Simulation summary

trigonal hafnium zirconium niobium nitride (Hf₂ZrNb₃N₆) (P3m1), +2% biaxial strain parallel to (0001)
functional: DFT (LDA)
length of lattice vector a: 3.195 Å
unit-cell edge length c: 14.98 Å
ρ_calc: 10.17 g/cc
mean nearest-neighbour distance: 2.215 Å
minimum first-shell distance around Hf: 2.215 Å
longest Hf bond length in the first coordination shell: 2.235 Å

cubic MgFe₁₂Cd₁₂Al₄ intermetallic (I-43m)
functional: DFT (PBE)
length of lattice vector a: 9.876 Å

tetragonal hafnium zirconium oxide (Hf₃ZrO₈) (I-42m), +2% strain applied along the [001] axis
functional: DFT (PBEsol)
length of lattice vector a: 5.025 Å
unit-cell edge length c: 10.49 Å
ρ_calc: 9.461 g/cc
mean nearest-neighbour distance: 2.050 Å
minimum first-shell distance around Hf: 2.045 Å
longest Hf bond length in the first coordination shell: 2.051 Å

orthorhombic silver indium antimonide (Ag₅In₃Sb₄) (Pmm2), -1.6% biaxial strain parallel to (001)
functional: DFT (PBEsol)
length of lattice vector a: 4.050 Å
unit-cell edge length b: 4.075 Å
unit-cell edge length c: 16.38 Å
ρ_calc: 8.421 g/cc
mean nearest-neighbour distance: 2.927 Å
minimum first-shell distance around Ag: 2.873 Å

orthorhombic niobium nickel germanide (NbNiGe) (Pnma)
functional: DFT (PBE)
length of lattice vector a: 6.331 Å
unit-cell edge length b: 3.785 Å
unit-cell edge length c: 7.240 Å

orthorhombic titanium ruthenium silicide (TiRuSi) (Pnma)
functional: DFT (PBE)
length of lattice vector a: 6.101 Å
unit-cell edge length b: 3.958 Å
unit-cell edge length c: 7.242 Å
ρ_calc: 6.724 g/cc
mean nearest-neighbour distance: 2.499 Å
minimum first-shell distance around Ti: 2.706 Å

orthorhombic indium chromium iron oxide (In₂CrFe₃O₉) (Ama2)
functional: PBE+U
length of lattice vector a: 12.22 Å
unit-cell edge length b: 5.772 Å
unit-cell edge length c: 10.01 Å

triclinic Al₂N₄NbO₂Ta (P1), -1% biaxial strain parallel to (001)
functional: DFT (PBE)
length of lattice vector a: 5.397 Å
unit-cell edge length b: 5.775 Å
unit-cell edge length c: 5.886 Å
ρ_calc: 4.213 g/cc
mean nearest-neighbour distance: 1.832 Å
minimum first-shell distance around Al: 1.767 Å

CdI2-type HfS₂, +1% biaxial strain parallel to (0001)
functional: PBE+D3(BJ)
length of lattice vector a: 3.641 Å
unit-cell edge length c: 5.723 Å
ρ_calc: 6.131 g/cc
mean nearest-neighbour distance: 2.549 Å
minimum first-shell distance around Hf: 2.549 Å
longest Hf bond length in the first coordination shell: 2.549 Å
observed: unstrained HfS2 (hexagonal, P-3m1): density = 6.03 g/cm³ (theoretical density); unstrained HfS2 (octahedral coordination, P-3m1): a = 3.635, c = 5.837 Å

trigonal titanium niobium aluminum carbide (Ti₃Nb₃Al₂C₄) (P-3m1), +1% biaxial strain parallel to (0001)
functional: DFT (PBEsol)
length of lattice vector a: 3.114 Å
unit-cell edge length c: 18.51 Å
ρ_calc: 5.601 g/cc
mean nearest-neighbour distance: 2.254 Å
minimum first-shell distance around Ti: 2.085 Å
longest Ti bond length in the first coordination shell: 2.191 Å

hexagonal zirconium molybdenum nitride (ZrMoN₂) (P-6m2)
functional: DFT (PBEsol)
length of lattice vector a: 2.937 Å
unit-cell edge length c: 5.821 Å
ρ_calc: 8.217 g/cc
mean nearest-neighbour distance: 2.190 Å
minimum first-shell distance around Zr: 2.332 Å
longest Zr bond length in the first coordination shell: 2.332 Å

rhombohedral C₄Hf₃NSc₂ (R3m)
functional: DFT (PBEsol)
length of lattice vector a: 3.240 Å
unit-cell edge length c: 39.89 Å
ρ_calc: 9.442 g/cc
mean nearest-neighbour distance: 2.280 Å